Relaxed structures from a DFT study of Be on Si's site next to Cl on C's site in SiC (P63mc)

They can include metastable forms and reference structures, such as a clean host or a free molecule. Learned potentials proposed many of the starting structures, and made any amorphous part.

A periodic cell (BeC199ClSi199, net moment 1 μB), relaxed in DD-r2SCAN (15.1% exact exchange):
400
Lattice="15.3472 0 0 -7.6736 13.291 0 0 0 20.0951" pbc="T T T"
Si 6.139 0 -0.001
Si 9.208 0 -0.001
Si 7.674 2.659 -0.001
Si 6.139 5.317 -0.001
Si 9.208 5.317 -0.001
Si -4.606 7.975 -0.001
Si 4.605 7.975 -0.001
Si 7.673 7.975 0
Si -3.07 10.633 -0.001
Si 0 10.633 -0.001
Si 3.07 10.633 -0.001
Si 6.138 10.632 0
Si 9.207 10.632 -0.001
C 6.138 0 1.883
C 9.208 0 1.883
C 1.535 2.657 1.88
C 4.606 2.658 1.881
C 7.673 2.659 1.883
C 10.741 2.658 1.88
C 13.811 2.657 1.879
C -0.001 5.318 1.88
C 3.071 5.317 1.881
C 6.139 5.317 1.884
C 9.207 5.317 1.884
C 12.275 5.317 1.88
C -4.605 7.975 1.884
C -1.537 7.976 1.881
C 1.536 7.976 1.881
C 4.604 7.975 1.884
C 7.673 7.974 1.885
C -6.14 10.632 1.884
C -3.07 10.632 1.883
C 0 10.633 1.883
C 3.069 10.632 1.884
C 6.139 10.632 1.885
C -4.604 13.289 1.881
C 4.603 13.289 1.881
C 7.673 13.289 1.881
Si -0.002 1.768 2.5
Si 3.073 1.769 2.5
Si 6.14 1.772 2.51
Si 9.207 1.772 2.511
Si 12.272 1.769 2.502
Si -1.539 4.431 2.5
Si 1.536 4.432 2.498
Si 4.606 4.43 2.508
Si 7.674 4.43 2.512
Si 10.741 4.43 2.51
Si -3.071 7.089 2.51
Si -0.001 7.093 2.501
Si 3.07 7.09 2.509
Si 6.139 7.089 2.512
Si 9.208 7.088 2.513
Si -4.605 9.746 2.512
Si -1.535 9.748 2.51
Si 1.535 9.748 2.51
Si 4.604 9.747 2.513
Si 7.673 9.746 2.513
Si -6.14 12.403 2.51
Si -3.069 12.404 2.51
Si 0 12.405 2.51
Si 3.068 12.404 2.511
Si 6.138 12.404 2.511
C -0.001 1.769 4.392
C 3.078 1.766 4.392
C 6.14 1.771 4.4
C 9.206 1.771 4.4
C 12.267 1.766 4.39
C -1.537 4.43 4.391
C 1.536 4.431 4.392
C 4.605 4.429 4.4
C 7.673 4.43 4.402
C 10.741 4.429 4.4
C -3.07 7.088 4.4
C -0.001 7.098 4.392
C 3.069 7.088 4.401
C 6.138 7.088 4.403
C 9.208 7.088 4.403
C -4.605 9.746 4.403
C -1.535 9.748 4.399
C 1.534 9.748 4.4
C 4.603 9.747 4.403
C 7.673 9.746 4.403
C -6.14 12.404 4.402
C -3.068 12.404 4.401
C 0 12.406 4.399
C 3.068 12.404 4.4
C 6.138 12.405 4.402
Si 6.14 -0.001 5.022
Si 9.208 0 5.024
Si 1.547 2.648 4.977
Si 13.793 2.647 4.987
Si 4.61 2.657 5.017
Si 7.675 2.658 5.023
Si 10.738 2.657 5.025
Si -0.003 5.332 4.98
Si 3.074 5.318 5.015
Si 6.141 5.317 5.023
Si 9.209 5.316 5.025
Si 12.272 5.315 5.023
Si -4.605 7.974 5.025
Si -1.539 7.979 5.02
Si 1.536 7.98 5.02
Si 4.605 7.976 5.025
Si 7.674 7.974 5.025
Si -3.07 10.632 5.022
Si 0 10.635 5.02
Si 3.069 10.634 5.024
Si 6.138 10.632 5.026
Si 9.207 10.631 5.024
Si -4.602 13.284 5.018
Si 4.601 13.287 5.026
Si 7.671 13.287 5.025
C -0.001 0.001 6.91
C 3.072 -0.001 6.905
C 6.139 0 6.906
C 9.207 0 6.906
C 12.275 0.001 6.903
C 1.546 2.65 6.884
C 13.796 2.647 6.878
C 4.605 2.655 6.905
C 7.673 2.657 6.906
C 10.743 2.654 6.902
C -0.001 5.327 6.886
C 3.071 5.314 6.904
C 6.139 5.316 6.907
C 9.209 5.315 6.908
C 12.276 5.312 6.903
C -4.604 7.974 6.909
C -1.534 7.975 6.903
C 1.532 7.974 6.904
C 4.602 7.975 6.909
C 7.673 7.974 6.908
C -6.139 10.632 6.908
C -3.068 10.633 6.906
C 0 10.636 6.901
C 3.067 10.633 6.906
C 6.138 10.633 6.909
Si -0.011 3.536 7.231
Si 1.534 0.868 7.526
Si 4.609 0.882 7.534
Si 7.676 0.885 7.537
Si 10.743 0.886 7.541
Si 3.081 3.546 7.522
Si 6.145 3.544 7.534
Si 9.211 3.542 7.54
Si -1.553 6.207 7.53
Si 1.545 6.209 7.528
Si 4.609 6.205 7.537
Si 7.676 6.202 7.538
Si 10.743 6.201 7.543
Si -3.071 8.862 7.541
Si -0.002 8.869 7.534
Si 3.069 8.865 7.542
Si 6.139 8.862 7.539
Si 9.209 8.859 7.539
Si -4.604 11.512 7.534
Si -1.534 11.519 7.536
Si 1.534 11.521 7.538
Si 4.601 11.521 7.542
Si 7.672 11.517 7.543
Si 13.804 0.876 7.574
Si 12.266 3.543 7.573
C 1.547 0.859 9.424
C 4.608 0.882 9.427
C 7.673 0.886 9.427
C 10.74 0.884 9.427
C 13.798 0.858 9.424
Cl -0.049 3.51 9.439
C 3.089 3.541 9.423
C 6.145 3.546 9.425
C 9.197 3.543 9.427
C 12.254 3.54 9.423
C -1.58 6.224 9.406
C 1.577 6.221 9.406
C 4.605 6.2 9.427
C 7.673 6.203 9.427
C 10.743 6.206 9.429
C -3.074 8.872 9.429
C -0.002 8.883 9.417
C 3.069 8.869 9.43
C 6.138 8.859 9.427
C 9.208 8.859 9.428
C -4.603 11.509 9.424
C -1.537 11.522 9.427
C 1.534 11.523 9.427
C 4.596 11.509 9.428
C 7.678 11.516 9.43
Si 9.215 0.003 10.049
Si 12.288 -0.001 10.041
Si 7.68 2.657 10.05
Si 10.752 2.667 10.04
Si 6.144 5.32 10.05
Si 9.211 5.315 10.047
Si 12.268 5.274 10.048
Si -4.603 7.972 10.05
Si 4.602 7.98 10.049
Si 7.674 7.974 10.048
Si 0.002 10.644 10.049
Si 3.07 10.637 10.05
Si 6.136 10.634 10.047
Si 9.204 10.628 10.05
Si 15.302 0.006 10.052
Si 4.643 2.649 10.054
Si 3.079 5.325 10.059
Si -1.532 7.998 10.064
Si 1.526 8.002 10.067
Si -3.068 10.631 10.05
Si -4.582 13.257 10.053
Si -1.526 13.288 10.051
Si 1.777 2.507 10.151
Be 13.484 2.463 10.184
Si -0.005 5.878 10.257
C 6.14 0 11.935
C 9.207 0.001 11.934
C 1.544 2.648 11.95
C 4.609 2.656 11.936
C 7.674 2.658 11.933
C 10.74 2.657 11.934
C -3.069 5.317 11.933
C 3.07 5.318 11.934
C 6.14 5.316 11.933
C 9.208 5.316 11.932
C -1.552 7.99 11.949
C 4.607 7.975 11.933
C 7.674 7.974 11.932
C 10.741 7.975 11.934
C -6.138 10.632 11.933
C -3.071 10.637 11.934
C -0.001 10.635 11.935
C 3.07 10.637 11.934
C 6.138 10.632 11.932
C -4.601 13.287 11.935
C 4.601 13.289 11.934
C 7.673 13.287 11.934
C 13.798 2.646 11.952
C -0.001 5.306 11.99
C 1.551 7.99 11.95
Si -0.044 1.77 12.551
Si 3.09 1.756 12.588
Si 6.148 1.77 12.566
Si 9.214 1.774 12.56
Si 12.288 1.777 12.563
Si -1.552 4.391 12.553
Si 1.54 4.434 12.572
Si 4.609 4.432 12.565
Si 7.677 4.43 12.561
Si 10.746 4.426 12.558
Si -3.074 7.086 12.564
Si -0.003 7.116 12.563
Si 3.074 7.099 12.569
Si 6.141 7.09 12.56
Si 9.209 7.087 12.559
Si -4.604 9.745 12.562
Si 4.603 9.75 12.56
Si 7.672 9.747 12.56
Si -1.54 9.754 12.569
Si 1.541 9.757 12.57
Si -6.145 12.403 12.561
Si -3.065 12.401 12.566
Si 0.004 12.406 12.563
Si 3.073 12.41 12.56
Si 6.132 12.406 12.559
C 0.004 1.771 14.451
C 3.073 1.77 14.462
C 6.139 1.772 14.454
C 9.206 1.772 14.452
C 12.27 1.768 14.462
C -1.537 4.434 14.455
C 1.537 4.429 14.454
C 4.605 4.43 14.452
C 7.673 4.431 14.451
C 10.743 4.43 14.452
C -3.071 7.089 14.455
C 0 7.1 14.46
C 3.07 7.088 14.456
C 6.139 7.089 14.451
C 9.208 7.089 14.451
C -4.604 9.747 14.452
C 4.603 9.747 14.452
C 7.673 9.747 14.451
C -1.535 9.752 14.458
C 1.534 9.752 14.458
C -6.138 12.404 14.452
C -3.069 12.406 14.454
C 0 12.407 14.453
C 3.068 12.405 14.453
C 6.138 12.405 14.452
Si -0.001 0.002 15.07
Si 6.14 0 15.074
Si 9.209 0.001 15.072
Si 12.275 0.002 15.073
Si 1.529 2.656 15.074
Si 4.608 2.659 15.077
Si 7.676 2.659 15.072
Si 10.743 2.657 15.073
Si 13.81 2.659 15.065
Si -3.068 5.315 15.071
Si -0.007 5.321 15.067
Si 3.07 5.317 15.075
Si 6.141 5.318 15.072
Si 9.21 5.316 15.07
Si -4.604 7.974 15.072
Si -1.536 7.977 15.075
Si 1.533 7.979 15.075
Si 4.605 7.976 15.073
Si 7.674 7.975 15.071
Si -6.139 10.632 15.071
Si -3.07 10.633 15.075
Si 0 10.636 15.076
Si 3.07 10.636 15.073
Si 6.138 10.635 15.071
Si -4.605 13.286 15.077
C 0 -0.001 16.956
C 3.069 -0.001 16.958
C 6.139 0 16.958
C 9.208 0 16.957
C -1.535 2.658 16.955
C 1.535 2.658 16.957
C 4.605 2.659 16.958
C 7.673 2.659 16.957
C 10.741 2.659 16.959
C -3.071 5.317 16.958
C 0.001 5.318 16.955
C 3.07 5.317 16.958
C 6.139 5.317 16.956
C 9.207 5.317 16.956
C -4.605 7.975 16.957
C -1.537 7.977 16.959
C 1.536 7.977 16.959
C 4.605 7.975 16.957
C 7.673 7.975 16.956
C -6.14 10.633 16.956
C -3.071 10.634 16.958
C 0 10.634 16.96
C 3.07 10.633 16.958
C 6.139 10.632 16.956
C 4.604 13.289 16.959
Si 1.533 0.886 17.583
Si 4.604 0.886 17.584
Si 7.674 0.887 17.584
Si 10.743 0.887 17.583
Si 13.811 0.886 17.582
Si -0.002 3.545 17.581
Si 3.069 3.545 17.584
Si 6.14 3.545 17.584
Si 9.208 3.545 17.584
Si 12.277 3.544 17.581
Si -1.536 6.203 17.582
Si 1.534 6.204 17.583
Si 4.605 6.204 17.584
Si 7.674 6.203 17.583
Si 10.742 6.203 17.583
Si -3.071 8.861 17.585
Si -0.001 8.861 17.584
Si 3.07 8.862 17.585
Si 6.139 8.861 17.584
Si 9.208 8.861 17.584
Si -4.606 11.518 17.585
Si -1.535 11.519 17.585
Si 1.535 11.52 17.585
Si 4.604 11.519 17.585
Si 7.673 11.519 17.583
C 1.534 0.885 19.473
C 4.604 0.886 19.474
C 7.673 0.886 19.474
C 10.743 0.886 19.474
C 13.812 0.885 19.473
C 0 3.544 19.472
C 3.07 3.544 19.474
C 6.139 3.545 19.474
C 9.207 3.545 19.474
C 12.277 3.544 19.473
C -1.536 6.203 19.473
C 1.535 6.203 19.473
C 4.605 6.203 19.474
C 7.673 6.203 19.474
C 10.741 6.203 19.474
C -3.071 8.861 19.475
C 0 8.861 19.475
C 3.07 8.861 19.475
C 6.139 8.861 19.475
C 9.207 8.861 19.475
C -4.605 11.518 19.475
C -1.536 11.519 19.475
C 1.535 11.519 19.475
C 4.604 11.518 19.475
C 7.673 11.518 19.474
Si 3.069 -0.001 20.092
Si 12.277 -0.001 20.092
Si 1.534 2.658 20.089
Si 4.605 2.659 20.091
Si 10.742 2.659 20.091
Si 13.811 2.658 20.089
Si -0.001 5.317 20.089
Si 3.07 5.317 20.091
Si 12.276 5.317 20.091
Si -1.536 7.975 20.092
Si 1.535 7.976 20.092
Si 7.672 13.289 20.091

A periodic cell (BeC199ClSi199, charge -1), relaxed in DD-r2SCAN (15.1% exact exchange):
400
Lattice="15.3472 0 0 -7.6736 13.291 0 0 0 20.0951" pbc="T T T"
Si 6.138 0 -0.002
Si 9.209 0 -0.001
Si 7.674 2.659 -0.002
Si 6.139 5.318 -0.002
Si 9.208 5.317 -0.001
Si -4.605 7.975 -0.001
Si 4.604 7.975 -0.001
Si 7.673 7.975 0
Si -3.071 10.632 -0.001
Si 0 10.633 -0.002
Si 3.07 10.633 -0.001
Si 6.138 10.632 0
Si 9.207 10.632 0
C 6.138 0 1.882
C 9.208 0 1.882
C 1.535 2.657 1.879
C 4.605 2.658 1.88
C 7.673 2.658 1.883
C 10.741 2.658 1.88
C 13.811 2.656 1.879
C -0.001 5.317 1.879
C 3.071 5.317 1.88
C 6.139 5.317 1.883
C 9.207 5.317 1.883
C 12.275 5.317 1.879
C -4.605 7.974 1.884
C -1.537 7.975 1.88
C 1.535 7.975 1.881
C 4.604 7.975 1.884
C 7.673 7.974 1.885
C -6.14 10.632 1.885
C -3.071 10.632 1.883
C -0.001 10.633 1.882
C 3.069 10.632 1.883
C 6.139 10.632 1.885
C -4.604 13.289 1.882
C 4.603 13.288 1.881
C 7.673 13.288 1.881
Si -0.002 1.768 2.502
Si 3.073 1.769 2.502
Si 6.14 1.771 2.51
Si 9.207 1.771 2.511
Si 12.273 1.769 2.504
Si -1.538 4.431 2.501
Si 1.536 4.431 2.5
Si 4.606 4.43 2.508
Si 7.674 4.43 2.513
Si 10.741 4.429 2.51
Si -3.071 7.088 2.511
Si -0.001 7.092 2.503
Si 3.069 7.09 2.51
Si 6.138 7.089 2.514
Si 9.208 7.088 2.514
Si -4.605 9.745 2.514
Si -1.535 9.747 2.511
Si 1.535 9.747 2.511
Si 4.603 9.746 2.514
Si 7.673 9.746 2.515
Si -6.14 12.403 2.512
Si -3.069 12.403 2.511
Si 0 12.405 2.51
Si 3.068 12.403 2.512
Si 6.137 12.403 2.513
C -0.001 1.768 4.392
C 3.078 1.766 4.392
C 6.14 1.771 4.4
C 9.206 1.771 4.399
C 12.268 1.765 4.39
C -1.537 4.429 4.39
C 1.536 4.429 4.391
C 4.606 4.428 4.397
C 7.673 4.43 4.402
C 10.741 4.428 4.397
C -3.07 7.087 4.399
C -0.001 7.096 4.392
C 3.069 7.088 4.4
C 6.138 7.088 4.404
C 9.208 7.088 4.404
C -4.604 9.746 4.403
C -1.535 9.747 4.398
C 1.534 9.747 4.399
C 4.603 9.746 4.404
C 7.673 9.746 4.404
C -6.139 12.404 4.402
C -3.068 12.403 4.401
C -0.001 12.407 4.397
C 3.067 12.403 4.4
C 6.138 12.404 4.403
Si 9.207 -0.001 5.025
Si 1.546 2.648 4.981
Si 13.794 2.648 4.991
Si 4.61 2.657 5.019
Si 7.675 2.657 5.024
Si 10.739 2.657 5.026
Si -0.003 5.33 4.987
Si 3.075 5.316 5.016
Si 6.141 5.316 5.024
Si 9.209 5.315 5.027
Si 12.272 5.314 5.023
Si -4.603 7.973 5.029
Si -1.539 7.977 5.025
Si 1.535 7.978 5.025
Si 4.603 7.975 5.029
Si 7.674 7.974 5.028
Si -3.068 10.63 5.026
Si 0 10.636 5.02
Si 3.067 10.632 5.028
Si 6.138 10.631 5.029
Si 9.208 10.63 5.027
Si -4.602 13.284 5.021
Si -1.533 13.289 5.023
Si 4.6 13.287 5.028
Si 7.671 13.287 5.027
C 6.139 0 6.906
C 9.206 0 6.905
C 12.274 -0.001 6.903
C 15.346 -0.001 6.91
C 1.546 2.648 6.884
C 13.797 2.646 6.879
C 4.605 2.655 6.904
C 7.673 2.656 6.905
C 10.743 2.654 6.902
C -0.001 5.324 6.885
C 3.073 5.312 6.898
C 6.139 5.315 6.907
C 9.209 5.314 6.908
C 12.274 5.31 6.897
C -4.602 7.973 6.91
C -1.532 7.973 6.902
C 1.531 7.972 6.903
C 4.6 7.974 6.911
C 7.673 7.974 6.909
C -6.139 10.631 6.909
C -3.067 10.631 6.907
C -0.001 10.639 6.895
C 3.066 10.63 6.908
C 6.137 10.632 6.909
C -4.602 13.289 6.905
Si -0.01 3.536 7.252
Si 1.534 0.867 7.529
Si 4.609 0.881 7.536
Si 7.676 0.885 7.539
Si 10.742 0.885 7.542
Si 3.08 3.547 7.525
Si 6.144 3.544 7.536
Si 9.211 3.541 7.542
Si -1.554 6.203 7.538
Si 1.546 6.204 7.536
Si 4.607 6.204 7.54
Si 7.676 6.201 7.54
Si 10.745 6.199 7.546
Si -0.002 8.872 7.537
Si 6.136 8.86 7.542
Si 9.211 8.857 7.543
Si -4.602 11.51 7.538
Si -1.533 11.517 7.538
Si 1.533 11.52 7.54
Si 4.599 11.518 7.545
Si 7.672 11.515 7.545
Si 13.804 0.875 7.576
Si 12.267 3.543 7.575
Si -3.066 8.858 7.554
Si 3.062 8.861 7.556
C 1.547 0.854 9.423
C 4.608 0.882 9.428
C 7.673 0.887 9.428
C 10.739 0.884 9.427
C 13.797 0.853 9.424
Cl -0.045 3.507 9.44
C 3.09 3.537 9.424
C 6.144 3.545 9.425
C 9.197 3.542 9.428
C 12.253 3.537 9.423
C -1.593 6.213 9.395
C 1.59 6.206 9.395
C 4.606 6.198 9.427
C 7.673 6.201 9.427
C 10.742 6.203 9.43
C -3.063 8.867 9.436
C -0.004 8.91 9.404
C 3.055 8.862 9.438
C 6.136 8.856 9.428
C 9.21 8.857 9.429
C -4.601 11.507 9.425
C -1.538 11.526 9.427
C 1.535 11.527 9.427
C 4.594 11.507 9.429
C 7.678 11.513 9.43
Si 9.215 0.003 10.05
Si 7.68 2.658 10.05
Si 10.754 2.667 10.041
Si 9.213 5.316 10.047
Si 12.277 5.275 10.044
Si -4.592 7.972 10.049
Si 4.589 7.98 10.049
Si 7.673 7.974 10.048
Si 0.001 10.647 10.047
Si 6.133 10.632 10.047
Si 9.206 10.626 10.05
Si 4.614 13.287 10.041
Si 15.302 0.004 10.051
Si 1.77 2.508 10.147
Si 4.639 2.649 10.055
Si 3.071 5.325 10.055
Si 6.142 5.321 10.05
Si -1.486 7.973 10.087
Si 1.475 7.973 10.093
Si -3.065 10.623 10.051
Si 3.065 10.627 10.05
Si -4.583 13.256 10.053
Si -1.528 13.288 10.052
Be 13.492 2.464 10.179
Si -0.003 6 10.306
C 6.14 0.002 11.936
C 9.207 0.003 11.935
C 1.546 2.644 11.949
C 4.61 2.657 11.937
C 7.674 2.659 11.934
C 10.739 2.657 11.934
C -3.067 5.318 11.933
C 3.068 5.318 11.935
C 6.14 5.315 11.933
C 9.208 5.315 11.933
C 4.61 7.974 11.934
C 7.674 7.974 11.933
C 10.737 7.974 11.934
C -6.138 10.631 11.934
C -3.073 10.643 11.935
C -0.001 10.637 11.937
C 3.071 10.643 11.936
C 6.138 10.631 11.933
C -4.601 13.287 11.935
C 4.6 13.289 11.934
C 7.673 13.286 11.934
C 13.795 2.641 11.951
C 0 5.279 12.001
C -1.575 8.009 11.968
C 1.574 8.009 11.972
Si -0.044 1.773 12.547
Si -1.543 4.389 12.549
Si -0.002 7.117 12.495
Si 3.088 1.757 12.583
Si 6.147 1.771 12.565
Si 9.215 1.775 12.559
Si 12.288 1.777 12.56
Si 1.532 4.432 12.569
Si 4.605 4.434 12.562
Si 7.677 4.431 12.56
Si 10.75 4.428 12.556
Si -3.073 7.091 12.566
Si 3.073 7.104 12.571
Si 6.14 7.091 12.558
Si 9.209 7.088 12.557
Si -4.601 9.744 12.56
Si 4.599 9.748 12.558
Si 7.672 9.747 12.558
Si -1.545 9.757 12.574
Si 1.546 9.759 12.574
Si -6.145 12.403 12.559
Si -3.066 12.403 12.563
Si 0.003 12.406 12.562
Si 3.073 12.411 12.558
Si 6.132 12.406 12.557
C -0.001 7.103 14.442
C 0.005 1.771 14.45
C 3.073 1.77 14.461
C 6.139 1.773 14.455
C 9.206 1.773 14.453
C 12.27 1.768 14.462
C -1.539 4.433 14.456
C 1.54 4.428 14.456
C 4.605 4.43 14.453
C 7.674 4.431 14.452
C 10.742 4.43 14.452
C -3.072 7.088 14.459
C 3.071 7.087 14.46
C 6.139 7.089 14.451
C 9.207 7.089 14.451
C -4.603 9.747 14.453
C 4.602 9.747 14.452
C 7.673 9.747 14.451
C -1.534 9.758 14.463
C 1.533 9.758 14.464
C -6.138 12.404 14.452
C -3.07 12.407 14.455
C 0 12.41 14.455
C 3.068 12.407 14.453
C 6.138 12.406 14.452
Si -0.001 0.003 15.067
Si 6.14 0.001 15.072
Si 9.209 0.002 15.07
Si 12.275 0.003 15.071
Si -1.537 2.661 15.062
Si 1.53 2.659 15.072
Si 4.607 2.66 15.074
Si 7.676 2.659 15.071
Si 10.744 2.658 15.07
Si -3.067 5.315 15.069
Si -0.006 5.33 15.054
Si 3.069 5.317 15.074
Si 6.14 5.318 15.07
Si 9.211 5.316 15.068
Si -4.602 7.973 15.07
Si -1.529 7.975 15.064
Si 1.525 7.976 15.065
Si 4.603 7.975 15.071
Si 7.674 7.975 15.069
Si -6.138 10.632 15.069
Si -3.069 10.633 15.074
Si 0 10.638 15.077
Si 3.068 10.636 15.073
Si 6.137 10.634 15.069
Si -4.605 13.287 15.074
C 0 -0.001 16.956
C 3.068 0 16.959
C 6.138 0.001 16.958
C 9.208 0.001 16.958
C -1.535 2.657 16.955
C 1.535 2.658 16.958
C 4.604 2.659 16.958
C 7.673 2.659 16.957
C 10.741 2.659 16.959
C 0.001 5.319 16.951
C 3.07 5.316 16.959
C 6.139 5.317 16.956
C 9.207 5.317 16.956
C 12.276 5.317 16.959
C -4.606 7.976 16.958
C -1.537 7.977 16.957
C 1.536 7.977 16.957
C 4.605 7.976 16.958
C 7.673 7.975 16.956
C -6.14 10.633 16.956
C -3.071 10.635 16.96
C 0 10.636 16.963
C 3.071 10.634 16.959
C 6.139 10.633 16.956
C 4.604 13.289 16.959
Si 1.532 0.886 17.582
Si 4.604 0.886 17.583
Si 7.674 0.887 17.583
Si 10.744 0.887 17.582
Si 13.812 0.887 17.58
Si -0.002 3.548 17.577
Si 3.068 3.545 17.583
Si 6.14 3.546 17.583
Si 9.209 3.546 17.583
Si 12.278 3.545 17.58
Si -1.534 6.204 17.578
Si 1.532 6.205 17.579
Si 4.604 6.204 17.583
Si 7.674 6.203 17.582
Si 10.743 6.203 17.582
Si -3.07 8.86 17.582
Si -0.001 8.86 17.582
Si 3.068 8.861 17.582
Si 6.139 8.861 17.583
Si 9.208 8.861 17.583
Si -4.606 11.518 17.584
Si -1.535 11.519 17.585
Si 1.535 11.52 17.585
Si 4.604 11.519 17.584
Si 7.673 11.519 17.582
C 1.534 0.885 19.473
C 4.603 0.886 19.474
C 7.673 0.886 19.475
C 10.743 0.886 19.474
C 13.812 0.885 19.473
C 0 3.545 19.471
C 3.07 3.544 19.474
C 6.139 3.545 19.474
C 9.207 3.545 19.474
C 12.277 3.544 19.473
C -1.535 6.203 19.472
C 1.535 6.203 19.472
C 4.605 6.203 19.474
C 7.673 6.203 19.474
C 10.741 6.203 19.474
C -3.071 8.861 19.475
C 0 8.861 19.474
C 3.07 8.861 19.475
C 6.139 8.861 19.475
C 9.207 8.861 19.475
C -4.606 11.518 19.475
C -1.536 11.519 19.476
C 1.535 11.519 19.476
C 4.605 11.518 19.475
C 7.673 11.518 19.474
Si 3.068 -0.001 20.092
Si 12.277 -0.001 20.092
Si -1.536 2.658 20.088
Si 1.534 2.658 20.089
Si 4.604 2.658 20.091
Si 10.742 2.658 20.091
Si -3.071 5.317 20.09
Si -0.001 5.317 20.088
Si 3.069 5.318 20.09
Si -1.536 7.975 20.091
Si 1.535 7.975 20.091
Si 7.672 13.289 20.091
